Calculated properties

Q: What does HSE06 on r2SCAN geometries give for 4H-SiC (P63mc) with S on 1.56% of the C sites (7.6×10²⁰ cm⁻³) (periodic array of neutral dopants, site beside 4 Si (hexagonal), at the undoped r2SCAN lattice, site symmetry m, no spin-orbit coupling) (remark: not checked against measurements; another form is close in energy, and other methods may prefer it)?
A: The shift of the valence band maximum on doping, referenced to the host atomic cores is -0.028 eV, the VBM spectral weight is 97 %, the projection of the VBM state onto S is 1.3 %, the CBM shift upon doping, with host-core alignment is -0.044 eV, the unfolded spectral weight of the conduction band minimum is 75 % and the S contribution to the conduction band minimum is 1.7 %.

Task: estimate the r²SCAN result for crystalline InGaZnO₄ (R3m) containing 7.7×10²⁰ cm⁻³ of substitutional Nb on 6.25% of the In positions (Ga, Zn in separate layers, ordered array of neutral dopants, undoped-host r2SCAN cell, site point group 3m, SOC off) (remark: not checked against measurements; another form is close in energy, and other methods may prefer it; its carriers are neither clearly free nor bound).
Answer: shift of the valence band maximum on doping, referenced to the host atomic cores 0.009 eV, VBM spectral weight 99 %, projection of the VBM state onto Nb 0.0 %, VBM exchange splitting ΔEex (minority − majority) 0.000 eV, CBM shift upon doping, with host-core alignment 0.025 eV and unfolded spectral weight of the conduction band minimum 96 %

Q: What does TASK on r2SCAN geometries give for AlSb (F-43m) at a substitutional Be doping level of 5.4×10²⁰ cm⁻³ (Al-site dopant fraction x = 3.12%) (periodic doping, neutral charge state, lattice vectors held at pristine r2SCAN+rVV10 values, SOC off) (remark: not checked against measurements)?
A: The shift of the valence band maximum on doping, referenced to the host atomic cores is 0.083 eV, the VBM spectral weight is 99 %, the projection of the VBM state onto Be is 0.6 %, the CBM shift upon doping, with host-core alignment is 0.058 eV, the unfolded spectral weight of the conduction band minimum is 100 % and the Be contribution to the conduction band minimum is 0.6 %.

Q: What does LAK on r2SCAN geometries give for 4H-SiC (P63mc) doped with titanium to 1.3×10²¹ cm⁻³ (2.78% of the silicon sites) (charge-neutral periodic doping, quasicubic site bonded to 4 carbon atoms, cell fixed to the undoped r2SCAN lattice, dopant site symmetry 3m, no spin-orbit interaction) (remark: not checked against measurements; another form is close in energy, and other methods may prefer it)?
A: The shift of the valence band maximum on doping, referenced to the host atomic cores is -0.079 eV, the VBM spectral weight is 95 %, the projection of the VBM state onto Ti is 1.3 %, the CBM shift upon doping, with host-core alignment is -0.068 eV, the unfolded spectral weight of the conduction band minimum is 81 % and the Ti contribution to the conduction band minimum is 42 %.

Task: estimate the r²SCAN result for the F-43m phase of ZnTe with I-for-Te substitution at 6.25% of the Te positions (doping level 1.1×10²¹ cm⁻³) (periodic doping, neutral charge state, lattice vectors held at pristine r2SCAN+rVV10 values, SOC off) (remark: not checked against measurements).
Answer: shift of the valence band maximum on doping, referenced to the host atomic cores -0.114 eV, VBM spectral weight 96 %, projection of the VBM state onto I 2.1 %, CBM shift upon doping, with host-core alignment -0.112 eV, unfolded spectral weight of the conduction band minimum 99 % and I contribution to the conduction band minimum 2.6 %

Task: estimate the TASK on r2SCAN geometries result for anatase TiO₂ (I41/amd) with a 3.12% W fraction on the Ti sublattice (9.1×10²⁰ cm⁻³) (neutral dopants on a regular lattice, r2SCAN cell of the dopant-free crystal, SOC off) (remark: not checked against measurements).
Answer: shift of the valence band maximum on doping, referenced to the host atomic cores -0.092 eV, VBM spectral weight 98 %, projection of the VBM state onto W 0.1 %, VBM exchange splitting ΔEex (minority − majority) -0.001 eV, CBM shift upon doping, with host-core alignment -0.001 eV and unfolded spectral weight of the conduction band minimum 91 %

Q: What does HSE06 on r2SCAN geometries give for the F-43m phase of ZnTe with Ga-for-Zn substitution at 6.25% of the Zn positions (doping level 1.1×10²¹ cm⁻³) (periodic doping, neutral charge state, lattice vectors held at pristine r2SCAN+rVV10 values, SOC off) (remark: not checked against measurements; its carriers are neither clearly free nor bound)?
A: The shift of the valence band maximum on doping, referenced to the host atomic cores is -0.021 eV, the VBM spectral weight is 99 % and the projection of the VBM state onto Ga is 0.5 %.

Q: What does TASK on r2SCAN geometries give for AlSb (F-43m) with Si on 1.56% of the Al sites (2.7×10²⁰ cm⁻³) (periodic array of neutral dopants, at the undoped r2SCAN+rVV10 lattice, no spin-orbit coupling) (remark: not checked against measurements)?
A: The shift of the valence band maximum on doping, referenced to the host atomic cores is -0.009 eV, the VBM spectral weight is 100 %, the projection of the VBM state onto Si is 0.2 % and the VBM exchange splitting ΔEex (minority − majority) is 0.005 eV.

Q: What does r²SCAN give for ZnSe (F-43m) with In on 6.25% of the Zn sites (1.4×10²¹ cm⁻³) (periodic array of neutral dopants, at the undoped r2SCAN lattice, no spin-orbit coupling) (remark: not checked against measurements; its carriers are neither clearly free nor bound)?
A: The shift of the valence band maximum on doping, referenced to the host atomic cores is -0.005 eV, the VBM spectral weight is 97 %, the projection of the VBM state onto In is 0.7 %, the VBM exchange splitting ΔEex (minority − majority) is 0.021 eV, the CBM shift upon doping, with host-core alignment is -0.219 eV and the unfolded spectral weight of the conduction band minimum is 86 %.

Task: estimate the LAK on r2SCAN geometries result for diamond:B (Fd-3m host, 3.12% B occupancy of the C sites, 5.5×10²¹ dopants per cm³) (neutral dopants on a regular lattice, r2SCAN cell of the dopant-free crystal, SOC off) (remark: not checked against measurements).
Answer: shift of the valence band maximum on doping, referenced to the host atomic cores 0.413 eV, VBM spectral weight 94 %, projection of the VBM state onto B 6.2 %, CBM shift upon doping, with host-core alignment 0.263 eV, unfolded spectral weight of the conduction band minimum 98 % and B contribution to the conduction band minimum 2.2 %

Q: What does r²SCAN give for GaSb (F-43m) with C on 3.12% of the Sb sites (5.5×10²⁰ cm⁻³) (periodic array of neutral dopants, at the undoped r2SCAN+rVV10 lattice, no spin-orbit coupling) (remark: not checked against measurements)?
A: The shift of the valence band maximum on doping, referenced to the host atomic cores is 0.007 eV, the VBM spectral weight is 95 % and the projection of the VBM state onto C is 1.2 %.

Q: What does LAK on r2SCAN geometries give for InAs (F-43m) with Y on 3.12% of the In sites (5.6×10²⁰ cm⁻³) (periodic array of neutral dopants, at the undoped r2SCAN+rVV10 lattice, no spin-orbit coupling) (remark: not checked against measurements)?
A: The shift of the valence band maximum on doping, referenced to the host atomic cores is -0.063 eV, the VBM spectral weight is 97 %, the projection of the VBM state onto Y is 2.2 %, the CBM shift upon doping, with host-core alignment is 0.078 eV, the unfolded spectral weight of the conduction band minimum is 94 % and the Y contribution to the conduction band minimum is 0.4 %.

Q: What does TASK on r2SCAN geometries give for GaAlAs₂ (P-4m2) at a substitutional S doping level of 1.4×10²¹/cm³ (6.25% of As positions) (ordered-alloy model without spin-orbit coupling, periodic arrangement of neutral dopant atoms, undoped bulk r2SCAN cell dimensions) (remark: not checked against measurements)?
A: The shift of the valence band maximum on doping, referenced to the host atomic cores is -0.134 eV, the VBM spectral weight is 94 %, the projection of the VBM state onto S is 1.9 %, the CBM shift upon doping, with host-core alignment is -0.165 eV, the unfolded spectral weight of the conduction band minimum is 96 % and the S contribution to the conduction band minimum is 3.3 %.

Q: What does r²SCAN give for ZnO (space group P63mc) with 1.39% Lu occupancy of the Zn sites (5.9×10²⁰ Lu atoms per cm³) (neutral dopants on a regular lattice, r2SCAN cell of the dopant-free crystal, SOC off) (remark: not checked against measurements)?
A: The shift of the valence band maximum on doping, referenced to the host atomic cores is -0.018 eV, the VBM spectral weight is 96 %, the projection of the VBM state onto Lu is 0.1 %, the CBM shift upon doping, with host-core alignment is -0.003 eV, the unfolded spectral weight of the conduction band minimum is 99 % and the Lu contribution to the conduction band minimum is 1.0 %.

Task: estimate the HSE06 on r2SCAN+rVV10 geometries result for Sb-substituted 2H-WSe₂ (P63/mmc, 2.08% of Se replaced, N_Sb = 6.7×10²⁰ cm⁻³) (ordered uncharged dopants in a bulk layered crystal, r2SCAN+rVV10-optimized lattice of the undoped material, spin-orbit effects ignored) (remark: not checked against measurements).
Answer: shift of the valence band maximum on doping, referenced to the host atomic cores 0.101 eV, VBM spectral weight 97 %, projection of the VBM state onto Sb 3.2 %, CBM shift upon doping, with host-core alignment 0.019 eV, unfolded spectral weight of the conduction band minimum 99 % and Sb contribution to the conduction band minimum 0.6 %

Q: What does LAK on r2SCAN geometries give for BP (F-43m) with Sn on 1.56% of the B sites (6.7×10²⁰ cm⁻³) (periodic array of neutral dopants, at the undoped r2SCAN lattice, no spin-orbit coupling) (remark: not checked against measurements)?
A: The shift of the valence band maximum on doping, referenced to the host atomic cores is 0.017 eV, the VBM spectral weight is 96 %, the projection of the VBM state onto Sn is 2.0 %, the CBM shift upon doping, with host-core alignment is -0.067 eV, the unfolded spectral weight of the conduction band minimum is 97 % and the Sn contribution to the conduction band minimum is 3.0 %.

Task: estimate the TASK on r2SCAN geometries result for heavily tin-doped AlN (P63mc, 6.25% of the aluminum replaced, 3.0×10²¹ dopant atoms/cm³) (neutral dopants on a regular lattice, r2SCAN cell of the dopant-free crystal, SOC off) (remark: not checked against measurements; its carriers are neither clearly free nor bound).
Answer: shift of the valence band maximum on doping, referenced to the host atomic cores -0.025 eV, VBM spectral weight 89 %, projection of the VBM state onto Sn 1.9 % and VBM exchange splitting ΔEex (minority − majority) 0.089 eV

Task: estimate the HSE06 on r2SCAN geometries result for the F-43m phase of InP with Sc-for-In substitution at 6.25% of the In positions (doping level 1.2×10²¹ cm⁻³) (periodic doping, neutral charge state, lattice vectors held at pristine r2SCAN+rVV10 values, SOC off) (remark: not checked against measurements).
Answer: shift of the valence band maximum on doping, referenced to the host atomic cores -0.141 eV, VBM spectral weight 91 %, projection of the VBM state onto Sc 4.5 %, CBM shift upon doping, with host-core alignment 0.149 eV, unfolded spectral weight of the conduction band minimum 95 % and Sc contribution to the conduction band minimum 0.7 %

Q: What does TASK on r2SCAN+rVV10 geometries give for Sn_In-substituted γ-InSe (R3m) at an Sn fraction of 3.12% on the In site, 5.3×10²⁰ cm⁻³ (bulk layered crystal, periodic array of neutral dopants, site beside 3 Se and 1 In (in its layer's upper half, along z), at the undoped r2SCAN+rVV10 lattice, site symmetry m, no spin-orbit coupling) (remark: not checked against measurements; another form is close in energy, and other methods may prefer it)?
A: The shift of the valence band maximum on doping, referenced to the host atomic cores is -0.020 eV, the VBM spectral weight is 98 %, the projection of the VBM state onto Sn is 0.6 % and the VBM exchange splitting ΔEex (minority − majority) is 0.013 eV.

Task: estimate the TASK on r2SCAN geometries result for InAlP₂ (P-4m2) with 6.25% C substitution for P (1.4×10²¹ cm⁻³) (ordered-alloy model without spin-orbit coupling, periodic arrangement of neutral dopant atoms, undoped bulk r2SCAN cell dimensions) (remark: not checked against measurements).
Answer: shift of the valence band maximum on doping, referenced to the host atomic cores 0.113 eV, VBM spectral weight 98 %, projection of the VBM state onto C 4.8 %, CBM shift upon doping, with host-core alignment 0.079 eV, unfolded spectral weight of the conduction band minimum 96 % and C contribution to the conduction band minimum 2.8 %

Task: estimate the TASK on r2SCAN geometries result for Zn2SnO4 (P4122) with Ge on 12.5% of the Sn sites (1.5×10²¹ cm⁻³) (periodic array of neutral dopants, at the undoped r2SCAN lattice, no spin-orbit coupling) (remark: not checked against measurements).
Answer: shift of the valence band maximum on doping, referenced to the host atomic cores 0.008 eV, VBM spectral weight 98 %, projection of the VBM state onto Ge 0.1 %, CBM shift upon doping, with host-core alignment -0.007 eV, unfolded spectral weight of the conduction band minimum 100 % and Ge contribution to the conduction band minimum 3.1 %

Q: What does HSE06 on r2SCAN geometries give for InSb (F-43m) with Bi on 6.25% of the Sb sites (9.0×10²⁰ cm⁻³) (periodic array of neutral dopants, at the undoped r2SCAN+rVV10 lattice, no spin-orbit coupling) (remark: not checked against measurements)?
A: The shift of the valence band maximum on doping, referenced to the host atomic cores is 0.033 eV, the VBM spectral weight is 99 %, the projection of the VBM state onto Bi is 5.1 %, the CBM shift upon doping, with host-core alignment is -0.051 eV, the unfolded spectral weight of the conduction band minimum is 99 % and the Bi contribution to the conduction band minimum is 2.9 %.

Task: estimate the TASK on r2SCAN geometries result for GaAs (F-43m) at a substitutional Mn doping level of 6.9×10²⁰ cm⁻³ (Ga-site dopant fraction x = 3.12%) (without spin-orbit coupling, r2SCAN cell size and shape kept as before doping, periodically spaced neutral dopants, local point group -43m) (remark: not checked against measurements).
Answer: shift of the valence band maximum on doping, referenced to the host atomic cores 0.087 eV, VBM spectral weight 85 %, projection of the VBM state onto Mn 6.3 %, VBM exchange splitting ΔEex (minority − majority) -0.285 eV, CBM shift upon doping, with host-core alignment 0.060 eV and unfolded spectral weight of the conduction band minimum 90 %

Q: What does TASK on r2SCAN geometries give for the F-43m phase of ZnSe with As-for-Se substitution at 6.25% of the Se positions (doping level 1.4×10²¹ cm⁻³) (neutral dopants on a regular lattice, r2SCAN cell of the dopant-free crystal, SOC off) (remark: not checked against measurements)?
A: The shift of the valence band maximum on doping, referenced to the host atomic cores is 0.313 eV, the VBM spectral weight is 80 %, the projection of the VBM state onto As is 16 %, the CBM shift upon doping, with host-core alignment is 0.141 eV, the unfolded spectral weight of the conduction band minimum is 99 % and the As contribution to the conduction band minimum is 2.8 %.